First-principles data

Task: estimate the SevenNet-0 (machine-learned potential) result for the point defect I(Se) (site 2 of 2) in trigonal Pd2Te2SeS [P3m1] (1 in 6) (remark: doubtful: it includes the strain energy of another functional's geometry).
Answer: substitutional energy 0.3 eV

Task: estimate the PBE result for Ag substituting for Hg in SrHg [Pm-3m] (1 in 16).
Answer: substitutional energy 0.6 eV

Q: What does MACE-MPA-0 (machine-learned potential) give for Br substituting for S in Sn2SSe [Pmn21] (1 in 8) (remark: doubtful: it includes the strain energy of another functional's geometry)?
A: The substitutional energy is -0.3 eV.

Task: estimate the PBEsol result for N substituting for C (site 1 of 2) in Zr5Al2C3 [C2/m] (1 in 9).
Answer: substitutional energy -2.2 eV

Task: estimate the r2SCAN+D3(BJ) result for the point defect Cl(S) (next to 1 Ti and 2 Zr) in monoclinic ZrTiS2Se2 [Pm] (1 in 8).
Answer: substitutional energy -0.5 eV

Q: What does SevenNet-0+D3(BJ) (machine-learned potential) give for the point defect Sn(Ga) in monoclinic indium gallium antimonide (In2GaSb3) [Cm] (1 in 5)?
A: The substitutional energy is 0.4 eV.

Task: estimate the SevenNet-l3i5 (machine-learned potential) result for Sb substituting for Ge in SnSiGe2 [I-42d] (1 in 16).
Answer: substitutional energy 0.4 eV

Task: estimate the PET-OMat-S (machine-learned potential) result for V substituting for Mo (site 1 of 2) in TaMoN2 [P-3m1] (1 in 8).
Answer: substitutional energy -1.0 eV